Computed values

cubic PbGe53 (space group F-43m, no. 216); r2SCANh; volume 23 Å³/atom
Li2HfN2 (space group P-3m1); hybrid DFT (HSE06); calculated band gap 2.9 eV
Na3Ba4O2 (space group P42/mnm); DFT (r2SCAN) (remark: the magnetic order is undecided); largest atomic moment 0.02 μB; magnetisation 0.01 T; size of the spin polarisation at Fermi level 1 %
LaTh (space group P4/mmm), (101) surface; DFT (r2SCAN) (remark: on (101), next to La); barrier to splitting gaseous CH4 in r2SCAN 0.91 eV; transition-state energy for splitting CH4 in r2SCAN 0.91 eV
BaTi4O3N3 (space group I4/mmm); DFT (r2SCAN); density 5.42 g/cm³; energy above competing phases 65 meV/atom; cohesive energy 6.50 eV/atom; states at Fermi level 0.38 per eV per atom
rhombohedral ScZrC2(10-17) slab (space group R-3m, no. 166); DFT (r2SCAN); surface energy 1.8 J/m2
monoclinic (N2O)(CF4)2(PF5)5 (space group Cm, no. 8); r2SCAN+rVV10; shear modulus 5 GPa; Young's modulus 12 GPa
rhombohedral Mg12Pt9Zn4 (space group R-3m, no. 166); DFT (r2SCAN); volume 17 Å³/atom
tetragonal PdPtSe2 (space group P42/mmc, no. 131); DFT (r2SCAN); volume 22 Å³/atom
Hf4MoTe4 (space group I4/m); DFT (r2SCAN); shear modulus 37 GPa; Young's modulus 94 GPa
orthorhombic Mg12SbTe10I (space group Pmm2, no. 25); r2SCAN+rVV10; density 3.78 g/cm³; energy above competing phases 18 meV/atom; cohesive energy 3.10 eV/atom
MgBe2N2 (space group P63/mmc), (10-13) surface; DFT (r2SCAN); surface energy 1.6 J/m2
orthorhombic KYHgTe3 (space group Cmcm, no. 63); the study of doping limits (r2SCAN+rVV10, against HSE06's band edges); p-type doping limit above the valence-band top -0.22 eV; n-type doping limit below the conduction-band bottom 0.47 eV
orthorhombic Ba3Sr2(BO3)3Br (space group C2221, no. 20); r2SCAN+rVV10; bulk modulus 72 GPa
triclinic Sr4SnN4 (space group P-1, no. 2); DFT (r2SCAN); calculated band gap 1.1 eV
LiTlZn2O4 (space group Pmn21); a fit to the RPA's screening (on r2SCAN's bands); inverse range of the screening 1.30 Å⁻¹